DFT results

Y2SbO2 (I4/mmm) | optB88-vdW | D(E) averaged from about 0.2 eV below to about 0.2 eV above EF 0.136 states/eV per atom
ordered Ba0.25Ca0.75S (Cmmm, #65), ordered, space group Imma | hybrid DFT (HSE06) | volume 25.6 A^3/atom
SnPb3TeSSe2 (C2/m, #12) | WC | calculated Eg 0.22 eV
Pd2PtMn (P4/mmm, #123) | hybrid DFT (HSE06) | D(E) averaged from about 0.2 eV below to about 0.2 eV above EF 0.454 states/eV per atom | spin polarisation of the electronic states near the Fermi level -40.82 % | max. atomic spin moment ms 4.337 μB
SnSrTeO6 (P312, #149) | hybrid DFT (HSE06) | volume 14.6 A^3/atom
NbAg4 (C2/m) | r2SCAN-L | D(E) averaged from about 0.4 eV below to about 0.4 eV above EF 0.788 states/eV per atom
PtCo4Ir2GeSi4 (I4mm, #107) | MS1 | net magnetic moment μ 0.28 μ_B/atom
C4O2S4 (P2_1/c, #14), at p = 1.5 GPa | r2SCAN+D3(BJ) | conduction-band effective mass 2.93 m_e